| Compound | Space group | Case | Functional | Result |
|---|---|---|---|---|
| VHf₂NbC₄ | #47 | - | SCAN | density of states within about 0.4 eV of the Fermi energy 0.364 states/eV per atom |
| MnZn(110) surface | #221 | d_slab = 10.4 Å | DFT (PBE) | WF 4.65 eV |